Calculated properties

ZrGa₂F₆ in C2/m; r²SCAN+rVV10; field gradient Vzz (Ga): -5.98 ×10²¹ V/m²; field gradient's asymmetry (Ga): 0.23; quadrupole coupling size (Ga): 24.7 MHz; highest NQR line (Ga): 12.5 MHz; field gradient Vzz (Zr): -1.65 ×10²¹ V/m²; field gradient's asymmetry (Zr): 0.83
Ru₂EuAs₂ in I4/mmm; r²SCAN; field gradient Vzz (Eu): -9.57 ×10²¹ V/m²; field gradient's asymmetry (Eu): 0.00; quadrupole coupling size (Eu): 209 MHz; highest NQR line (Eu): 62.7 MHz; field gradient Vzz (Ru): 2.53 ×10²¹ V/m²; field gradient's asymmetry (Ru): 0.00